Formula, Symmetry, Method, Volume per atom [Å³ per atom]
RbYSTe, R3m, HSE, 32.0